Calculations on YInGa2Al2P6 (space group Cm) with DFT (PBEsol) yield a mean radius of the first coordination shell around the phosphorus site of 2.437 Å.